Pd₉Ca₃B₂Ge (P3̄m1), S substituting for B (S_B), 1 in 4; r2SCAN; unit-cell edge length a 5.769 Å; c-axis length 9.191 Å; avg. dopant–NN distance (6 neighbors) 2.416 Å; atomic volume change ΔΩ/Ω_0 3.829 %
InTi₄SbN₂ (P6̄m2), neutral N self-interstitial (Nᵢ), 32-atom cell; EV93; electronic density of states near the Fermi level (within about 0.4 eV) 0.557 states/eV per atom
Ni₃Co (112̄0) surface (P6̄m2), 7.4 Å film; HSE06 (remark: doubtful: the cells may be in different spin or electronic states, so their differences needn't come from the stated change); net magnetization 1.11 μB/atom
CuClI (P-1), (100) surface, 12.0 Å film; HSEsol (remark: doubtful: the run may have ended in a false, metastable or unconverged electronic or spin state); calculated electronic band gap 0.00 eV
Mn₆BGe₂ (P31m), neutral Mn antisite on the Ge site (Mn_Ge), 27-atom cell, from the pure elements; HSE06 (remark: doubtful: it includes the strain energy of another functional's geometry); formation energy E_f 1.76 eV
RhZrAs (P31m), neutral Rh antisite on the Zr site (Rh_Zr), 27-atom cell, from the pure elements; r2SCAN; formation energy E_f 2.61 eV
Au2Cu (I4/mmm), Ga substituting for Au, 1 in 18; r2SCAN; ΔE_sub -0.07 eV
CrV₂S₆ (C2/m); rVV10; net magnetization 0.21 μB/atom
NbSe₂ (niobium(IV) selenide) (P6₃/mmc), Hf substituting for Nb (Hf_Nb) (site 1 of 2), 1 in 12; OFR2; electronic density of states near the Fermi level (within about 0.4 eV) 0.612 states/eV per atom
Sr3Mg3Ga8 (C2/m), neutral Sr vacancy (site 1 of 2), 28-atom cell, from the pure elements; MS-B86bl (remark: doubtful: it includes the strain energy of another functional's geometry); formation energy E_f 2.71 eV
AlBN₂ (100) surface (P4̄m2), 4.2 Å film; HSE06; calculated electronic band gap 2.42 eV
ordered MoS₁.₅Te₀.₅ (Pmm2), Fe substituting for Mo (Fe_Mo) (site 4 of 4), 1 in 8; rVV10 (remark: doubtful); total magnetization of the cell 2.02 Bohr magnetons
TaFeRhZn (F-43m), (110) surface, 8.5 Å film; PBEsol; γ_surf 2.55 J/m^2
Ag₄Au₅ (I4/mmm); PBEsol; formation energy from the elements -0.05 eV atom⁻¹
GaIn₂BiS₆ (010) surface (P2₁/m), 7.6 Å film; HISS+SOC; calculated electronic band gap 2.97 eV
Nb2CN (P-6m2), (11-20) surface, 4.5 Å film; PBEsol; electronic density of states near the Fermi level (within about 0.2 eV) 0.771 states/eV per atom
ordered Cd₀.₇₅Zn₀.₂₅S₀.₂₅Se₀.₇₅ (P3m1), Bi substituting for Se (Bi_Se) (site 2 of 3), 1 in 12; r2SCAN+D3(BJ) (remark: doubtful: the moment doesn't fit the electron count, so bands are partly filled on this k-mesh); total magnetization of the cell 0.778 Bohr magnetons; largest on-site spin moment 0.245 Bohr magnetons
AlIn₄AgSe₈ (P4̄2m), neutral O interstitial defect (Oᵢ), 28-atom cell, from the pure elements; r2SCAN+D4; formation energy E_f -1.19 eV
Fe₃Mn₂Ge₃ (R3̄m); PET-OMat-S (machine-learned potential); B_0 207 GPa
V (Im-3m), Ni substituting for V, 1 in 32; r2SCAN+rVV10; electronic density of states near the Fermi level (within about 0.4 eV) 1.462 states/eV per atom
Pt₂IrY₃Mg₃ (P31m), neutral Mg antisite on the Y site (Mg_Y), 27-atom cell; r2SCAN; electronic density of states near the Fermi level (within about 0.4 eV) 0.574 states/eV per atom
AgRhMg₃ (Cmcm), neutral Mg vacancy defect (v_Mg) (next to 2 Ag, 9 Mg and 3 Rh), 30-atom cell, from the pure elements; SCAN+rVV10 (remark: doubtful: it includes the strain energy of another functional's geometry); formation energy E_f 2.07 eV
SrScSb (P4/nmm); r2SCAN+rVV10; electronic density of states near the Fermi level (within about 0.4 eV) 0.956 states/eV per atom
Ba3Ta4O12 (Im-3m); LDA; electronic density of states near the Fermi level (within about 0.4 eV) 0.173 states/eV per atom
Pt₂HfS₆ (R3̄), sheet, 3 layers; HSE06+D3; CBM depth below vacuum 4.43 eV
SnZrCa₂P₄ (P2/m); MACE-MPA-0 (machine-learned potential); B_0 66 GPa
TiZr₂GeO₈ (Cmmm); r2SCAN; calculated largest gap near E_F 2.102 eV; calculated gap between the highest occupied and lowest unoccupied levels 2.102 eV
AlGa₄N₂P₃ (R3m); PBEsol; B_0 103 GPa
Hg3STe2 (Imm2), (100) surface, 6.7 Å film; HSE06; ionization energy 5.56 eV
ScCuZnAl (F-43m), Ti substituting for Sc, 1 in 8; PBEsol; unit-cell edge length a 6.195 Å; avg. dopant–NN distance (8 neighbors) 2.622 Å; atomic volume change ΔΩ/Ω_0 -0.967 %
CaOCl (C2/m); vdW-DF-C09; calculated direct gap E_g,dir 2.814 eV
Ni₈Pt₃Nb (P3m1), neutral Ni vacancy defect (v_Ni) (site 1 of 4), 36-atom cell; PBEsol+DMFT; largest paramagnetic-state d-shell local moment at long times 0.423 Bohr magnetons; instantaneous d-shell moment (maximum over sites) 1.746 Bohr magnetons